First-principles data

| compound | symmetry | system | method | remark | surface energy [J/m²] | expt. |
|---|---|---|---|---|---|---|
| tetragonal WVGe2Si2 | P4/mmm | (110) slab, 6.8 Å thick film | PBEsol | - | 2.17 | - |
| LaIrNiAs2 | P4/nmm | (100) surface, 4.4 Å film | PBE | - | 0.86 | - |
| wurtzite zinc sulfide | P63mc | (11-20) slab, 3.8 Å thick film | PBE+D3 | doubtful: it includes the strain energy of another functional's geometry | 0.65 | - |
| hexagonal InMo3Te3 | P63/m | (0001) slab, 11.5 Å thick film | r²SCAN | - | 0.81 | - |
| α-iron | - | (110) slab, 5.9 Å thick film | PBE | doubtful: it includes the strain energy of another functional's geometry | 2.66 | Fe (Im-3m): mean surface energy = 2 J/m² |
| orthorhombic AlAgCo4Ti2 | Cmmm | (100) slab, 12.1 Å thick film | PET-OMat-S (machine-learned potential) | - | 2.11 | - |
| TiMo | Cmmm | (100) surface, 9.5 Å film | LDA (VWN) | doubtful: it includes the strain energy of another functional's geometry | 2.86 | - |
| NbP | I41md | (110) surface, 3.5 Å film | revPBE | doubtful: it includes the strain energy of another functional's geometry | 1.93 | - |
| monoclinic MoW2Si6 | C2/m | (100) slab, 15.6 Å thick film | r2SCAN+SOC | doubtful: it includes the strain energy of another functional's geometry | 2.61 | - |
| tetragonal Al4Sr | I4/mmm | (100) slab, 11.0 Å thick film | PET-OMat-S (machine-learned potential) | - | 0.75 | - |
| CuPt-ordered AlGaAs2 | - | (11-20) slab, 6.1 Å thick film | r²SCAN | doubtful: it includes the strain energy of another functional's geometry | 0.84 | - |
| wurtzite GaN | P63mc | (10-10) surface, 8.4 Å film | PBE | - | 1.53 | - |
| Pd2Pt4Ge3 | Amm2 | (010) surface, 5.8 Å film | AM05 | doubtful: it includes the strain energy of another functional's geometry | 1.68 | - |
| orthorhombic palladium monosilicide | - | (001) slab, 15.2 Å thick film | PBEsol | - | 1.81 | - |
| rhombohedral SnGeTe2 | R3m | (11-20) slab, 4.3 Å thick film | r²SCAN | doubtful: it includes the strain energy of another functional's geometry | 0.17 | - |
| In4AlSb5 | Cm | (010) surface, 6.9 Å film | vdW-DF-C09 | doubtful: it includes the strain energy of another functional's geometry | 0.59 | - |
| orthorhombic Al2InP2As | Imm2 | (100) slab, 6.0 Å thick film | PET-OMat-S (machine-learned potential) | - | 0.73 | - |
| cubic indium nitride | - | (110) slab, 14.1 Å thick film | LDA | doubtful: it includes the strain energy of another functional's geometry | 1.61 | - |
| hcp nickel | P63/mmc | (0001) slab, 18.1 Å thick film | LDA | doubtful: it includes the strain energy of another functional's geometry | 2.43 | Ni (Fm-3m): mean surface energy = 2.28 J/m² |
| trigonal AlGaNAs | P3m1 | (11-20) slab, 7.2 Å thick film | PBE+D3(BJ) | doubtful: it includes the strain energy of another functional's geometry | 0.44 | - |
| Hf3CoPd2Ge3 | Amm2 | (010) surface, 17.7 Å film | PBE | - | 1.94 | - |
| monoclinic Ni3Pt2 | C2/m | (100) slab, 3.7 Å thick film | MEAM (force field) | - | 1.92 | - |
| orthorhombic FeCo | Cmmm | (010) slab, 4.0 Å thick film | PBEsol | - | 2.57 | - |
| tetragonal LuYN2 | P4/mmm | (110) slab, 4.7 Å thick film | WC | doubtful: it includes the strain energy of another functional's geometry | 1.13 | - |